First-principles data

* pair of neutral V and Pt atoms in vacuum, lowest electronic state found, unrestricted calculation: scalar-relativistic r²SCAN number of spin-up minus spin-down electrons with the atoms 1.3 Å apart 3, number of spin-up minus spin-down electrons with the atoms 1.4 Å apart 3, number of spin-up minus spin-down electrons with the atoms 1.5 Å apart 3, number of spin-up minus spin-down electrons with the atoms 1.6 Å apart 3, number of spin-up minus spin-down electrons with the atoms 1.8 Å apart 3, number of spin-up minus spin-down electrons with the atoms 2 Å apart 3
* pair of neutral Zn and Tc atoms in vacuum, lowest electronic state found, unrestricted calculation: scalar-relativistic r²SCAN number of spin-up minus spin-down electrons with the atoms 0.7 Å apart 1, number of spin-up minus spin-down electrons with the atoms 0.8 Å apart 1, number of spin-up minus spin-down electrons with the atoms 0.9 Å apart 1, number of spin-up minus spin-down electrons with the atoms 1 Å apart 1, number of spin-up minus spin-down electrons with the atoms 1.1 Å apart 1, number of spin-up minus spin-down electrons with the atoms 1.2 Å apart 1
* pair of neutral Ga and Cs atoms in vacuum, lowest electronic state found, unrestricted calculation: scalar-relativistic PBE0 (remark: unlike r2SCAN's) number of spin-up minus spin-down electrons with the atoms 0.35 Å apart 2, number of spin-up minus spin-down electrons with the atoms 0.4 Å apart 2
* pair of neutral Zr and Xe atoms in vacuum, lowest electronic state found, unrestricted calculation: scalar-relativistic ωB97M-V (remark: unlike r2SCAN's) number of spin-up minus spin-down electrons with the atoms 2.6 Å apart 2, number of spin-up minus spin-down electrons with the atoms 2.8 Å apart 2, number of spin-up minus spin-down electrons with the atoms 3 Å apart 2, number of spin-up minus spin-down electrons with the atoms 3.25 Å apart 2
* pair of neutral Ni and Br atoms in vacuum, lowest electronic state found, unrestricted calculation: scalar-relativistic Hartree-Fock (remark: unlike r2SCAN's) number of spin-up minus spin-down electrons with the atoms 0.4 Å apart 5, number of spin-up minus spin-down electrons with the atoms 1.8 Å apart 3, number of spin-up minus spin-down electrons with the atoms 2 Å apart 3
* pair of neutral Cr and In atoms in vacuum, lowest electronic state found, unrestricted calculation: scalar-relativistic Hartree-Fock (remark: unlike r2SCAN's) number of spin-up minus spin-down electrons with the atoms 0.25 Å apart 3, number of spin-up minus spin-down electrons with the atoms 0.3 Å apart 1, number of spin-up minus spin-down electrons with the atoms 0.7 Å apart 3, number of spin-up minus spin-down electrons with the atoms 0.8 Å apart 3, number of spin-up minus spin-down electrons with the atoms 0.9 Å apart 3, number of spin-up minus spin-down electrons with the atoms 1.1 Å apart 7
* an isolated pair of neutral Br and Sn atoms, lowest electronic state found, spin-unrestricted: scalar-relativistic r²SCAN number of spin-up minus spin-down electrons with the atoms 1.4 Å apart 1, number of spin-up minus spin-down electrons with the atoms 1.5 Å apart 1, number of spin-up minus spin-down electrons with the atoms 1.6 Å apart 1, number of spin-up minus spin-down electrons with the atoms 1.8 Å apart 1, number of spin-up minus spin-down electrons with the atoms 2 Å apart 1, number of spin-up minus spin-down electrons with the atoms 2.2 Å apart 1
* pair of neutral Ti and Ga atoms in vacuum, lowest electronic state found, unrestricted calculation: scalar-relativistic CCSD(T) (remark: unlike r2SCAN's) number of spin-up minus spin-down electrons with the atoms 0.45 Å apart 1, number of spin-up minus spin-down electrons with the atoms 1.8 Å apart 1
* pair of neutral Kr and Ru atoms in vacuum, lowest electronic state found, unrestricted calculation: scalar-relativistic MP2 (remark: unlike r2SCAN's) number of spin-up minus spin-down electrons with the atoms 2.4 Å apart 2
* pair of neutral Ru and Ir atoms in vacuum, lowest electronic state found, unrestricted calculation: scalar-relativistic r²SCAN number of spin-up minus spin-down electrons with the atoms 1.5 Å apart 1, number of spin-up minus spin-down electrons with the atoms 1.6 Å apart 1, number of spin-up minus spin-down electrons with the atoms 2 Å apart 5
* an isolated pair of neutral Ne and Fe atoms, lowest electronic state found, spin-unrestricted: scalar-relativistic r²SCAN number of spin-up minus spin-down electrons with the atoms 0.15 Å apart 2, number of spin-up minus spin-down electrons with the atoms 0.2 Å apart 2, number of spin-up minus spin-down electrons with the atoms 0.25 Å apart 2, number of spin-up minus spin-down electrons with the atoms 0.3 Å apart 0.00, number of spin-up minus spin-down electrons with the atoms 0.4 Å apart 2, number of spin-up minus spin-down electrons with the atoms 0.45 Å apart 2
* pair of neutral Pd and Ag atoms in vacuum, lowest electronic state found, unrestricted calculation: scalar-relativistic r²SCAN number of spin-up minus spin-down electrons with the atoms 0.8 Å apart 1, number of spin-up minus spin-down electrons with the atoms 0.9 Å apart 1, number of spin-up minus spin-down electrons with the atoms 1 Å apart 5, number of spin-up minus spin-down electrons with the atoms 1.1 Å apart 5, number of spin-up minus spin-down electrons with the atoms 1.3 Å apart 1, number of spin-up minus spin-down electrons with the atoms 1.4 Å apart 1
* an isolated pair of neutral O and Zr atoms, lowest electronic state found, spin-unrestricted: scalar-relativistic ωB97M-V (remark: unlike r2SCAN's) number of spin-up minus spin-down electrons with the atoms 0.7 Å apart 2, number of spin-up minus spin-down electrons with the atoms 0.8 Å apart 2, number of spin-up minus spin-down electrons with the atoms 1.2 Å apart 0.00, number of spin-up minus spin-down electrons with the atoms 1.3 Å apart 0.00, number of spin-up minus spin-down electrons with the atoms 1.4 Å apart 0.00, number of spin-up minus spin-down electrons with the atoms 1.5 Å apart 0.00
* pair of neutral Al and Ti atoms in vacuum, lowest electronic state found, unrestricted calculation: scalar-relativistic Hartree-Fock (remark: unlike r2SCAN's) number of spin-up minus spin-down electrons with the atoms 0.8 Å apart 5, number of spin-up minus spin-down electrons with the atoms 1.1 Å apart 5, number of spin-up minus spin-down electrons with the atoms 1.6 Å apart 5
* an isolated pair of neutral P and Pb atoms, lowest electronic state found, spin-unrestricted: scalar-relativistic PBE0 (remark: unlike r2SCAN's) number of spin-up minus spin-down electrons with the atoms 0.3 Å apart 1, number of spin-up minus spin-down electrons with the atoms 0.5 Å apart 1
* pair of neutral Ne and Rh atoms in vacuum, lowest electronic state found, unrestricted calculation: scalar-relativistic r²SCAN number of spin-up minus spin-down electrons with the atoms 2 Å apart 3, number of spin-up minus spin-down electrons with the atoms 2.2 Å apart 3, number of spin-up minus spin-down electrons with the atoms 2.4 Å apart 3, number of spin-up minus spin-down electrons with the atoms 2.6 Å apart 3, number of spin-up minus spin-down electrons with the atoms 2.8 Å apart 3
* pair of neutral As and Re atoms in vacuum, lowest electronic state found, unrestricted calculation: scalar-relativistic PBE0 (remark: unlike r2SCAN's) number of spin-up minus spin-down electrons with the atoms 1.4 Å apart 2, number of spin-up minus spin-down electrons with the atoms 1.5 Å apart 2, number of spin-up minus spin-down electrons with the atoms 1.6 Å apart 2, number of spin-up minus spin-down electrons with the atoms 1.8 Å apart 2
* pair of neutral W and Hg atoms in vacuum, lowest electronic state found, unrestricted calculation: scalar-relativistic r²SCAN number of spin-up minus spin-down electrons with the atoms 2 Å apart 6, number of spin-up minus spin-down electrons with the atoms 2.2 Å apart 6, number of spin-up minus spin-down electrons with the atoms 2.4 Å apart 6, number of spin-up minus spin-down electrons with the atoms 2.6 Å apart 6, number of spin-up minus spin-down electrons with the atoms 2.8 Å apart 6
* pair of neutral Ca and Mn atoms in vacuum, lowest electronic state found, unrestricted calculation: scalar-relativistic MP2 (remark: unlike r2SCAN's) number of spin-up minus spin-down electrons with the atoms 1.5 Å apart 1, number of spin-up minus spin-down electrons with the atoms 1.6 Å apart 1
* an isolated pair of neutral Ar and Ti atoms, lowest electronic state found, spin-unrestricted: scalar-relativistic r²SCAN number of spin-up minus spin-down electrons with the atoms 1.1 Å apart 6, number of spin-up minus spin-down electrons with the atoms 1.2 Å apart 2, number of spin-up minus spin-down electrons with the atoms 1.3 Å apart 2, number of spin-up minus spin-down electrons with the atoms 1.4 Å apart 2, number of spin-up minus spin-down electrons with the atoms 1.5 Å apart 2, number of spin-up minus spin-down electrons with the atoms 1.6 Å apart 2
* an isolated pair of neutral Ca and La atoms, lowest electronic state found, spin-unrestricted: scalar-relativistic Hartree-Fock (remark: unlike r2SCAN's) number of spin-up minus spin-down electrons with the atoms 0.4 Å apart 3, number of spin-up minus spin-down electrons with the atoms 0.45 Å apart 3, number of spin-up minus spin-down electrons with the atoms 1.5 Å apart 5
* pair of neutral N and Lu atoms in vacuum, lowest electronic state found, unrestricted calculation: scalar-relativistic r²SCAN number of spin-up minus spin-down electrons with the atoms 1.4 Å apart 2
* pair of neutral H and V atoms in vacuum, lowest electronic state found, unrestricted calculation: scalar-relativistic r²SCAN number of spin-up minus spin-down electrons with the atoms 0.6 Å apart 4, number of spin-up minus spin-down electrons with the atoms 0.7 Å apart 4, number of spin-up minus spin-down electrons with the atoms 0.8 Å apart 4, number of spin-up minus spin-down electrons with the atoms 0.9 Å apart 4, number of spin-up minus spin-down electrons with the atoms 1 Å apart 4, number of spin-up minus spin-down electrons with the atoms 1.1 Å apart 4
* pair of neutral Ne and K atoms in vacuum, lowest electronic state found, unrestricted calculation: scalar-relativistic r²SCAN number of spin-up minus spin-down electrons with the atoms 0.4 Å apart 3, number of spin-up minus spin-down electrons with the atoms 0.45 Å apart 3, number of spin-up minus spin-down electrons with the atoms 0.6 Å apart 1, number of spin-up minus spin-down electrons with the atoms 0.7 Å apart 1, number of spin-up minus spin-down electrons with the atoms 0.8 Å apart 1, number of spin-up minus spin-down electrons with the atoms 0.9 Å apart 1
* pair of neutral S and Re atoms in vacuum, lowest electronic state found, unrestricted calculation: scalar-relativistic r²SCAN number of spin-up minus spin-down electrons with the atoms 2 Å apart 5
* an isolated pair of neutral Mn and Mo atoms, lowest electronic state found, spin-unrestricted: scalar-relativistic MP2 (remark: less sure, as one determinant describes the pair poorly; unlike r2SCAN's) number of spin-up minus spin-down electrons with the atoms 1.6 Å apart 3
* pair of neutral Nb and Xe atoms in vacuum, lowest electronic state found, unrestricted calculation: scalar-relativistic r²SCAN number of spin-up minus spin-down electrons with the atoms 0.8 Å apart 1, number of spin-up minus spin-down electrons with the atoms 0.9 Å apart 3, number of spin-up minus spin-down electrons with the atoms 1 Å apart 3, number of spin-up minus spin-down electrons with the atoms 1.1 Å apart 3, number of spin-up minus spin-down electrons with the atoms 1.2 Å apart 1, number of spin-up minus spin-down electrons with the atoms 1.3 Å apart 3
* an isolated pair of neutral Y and In atoms, lowest electronic state found, spin-unrestricted: scalar-relativistic r²SCAN number of spin-up minus spin-down electrons with the atoms 2.2 Å apart 2
* pair of neutral He and Zr atoms in vacuum, lowest electronic state found, unrestricted calculation: scalar-relativistic Hartree-Fock (remark: unlike r2SCAN's) number of spin-up minus spin-down electrons with the atoms 0.125 Å apart 6, number of spin-up minus spin-down electrons with the atoms 0.15 Å apart 6, number of spin-up minus spin-down electrons with the atoms 0.3 Å apart 6, number of spin-up minus spin-down electrons with the atoms 0.6 Å apart 2, number of spin-up minus spin-down electrons with the atoms 1.1 Å apart 2
* pair of neutral Mg and Ni atoms in vacuum, lowest electronic state found, unrestricted calculation: scalar-relativistic LDA (remark: unlike r2SCAN's) number of spin-up minus spin-down electrons with the atoms 0.9 Å apart 0.00, number of spin-up minus spin-down electrons with the atoms 1.8 Å apart 0.00, number of spin-up minus spin-down electrons with the atoms 2 Å apart 0.00, number of spin-up minus spin-down electrons with the atoms 2.2 Å apart 0.00
* pair of neutral He and Ba atoms in vacuum, lowest electronic state found, unrestricted calculation: scalar-relativistic PBE0 (remark: unlike r2SCAN's) number of spin-up minus spin-down electrons with the atoms 0.2 Å apart 0.00, number of spin-up minus spin-down electrons with the atoms 0.25 Å apart 0.00, number of spin-up minus spin-down electrons with the atoms 0.3 Å apart 0.00, number of spin-up minus spin-down electrons with the atoms 0.7 Å apart 0.00, number of spin-up minus spin-down electrons with the atoms 0.8 Å apart 0.00, number of spin-up minus spin-down electrons with the atoms 0.9 Å apart 0.00
* pair of neutral Cd and In atoms in vacuum, lowest electronic state found, unrestricted calculation: scalar-relativistic r²SCAN number of spin-up minus spin-down electrons with the atoms 0.9 Å apart 1, number of spin-up minus spin-down electrons with the atoms 1 Å apart 1, number of spin-up minus spin-down electrons with the atoms 1.1 Å apart 1, number of spin-up minus spin-down electrons with the atoms 1.2 Å apart 3, number of spin-up minus spin-down electrons with the atoms 1.3 Å apart 3, number of spin-up minus spin-down electrons with the atoms 1.4 Å apart 3